Calculated properties

Calculations on MgCp2 adsorbed on bare RuAl(110) (coverage 1.00 per nm², intact) with vdW-DF2 (remark: partly dissociated, with a bond stretched by over 18%; at best metastable, as a reacted form is lower in r2SCAN+rVV10) yield a min. d(Mg–Ru), adsorbate Mg to surface Ru of 2.77 angstrom.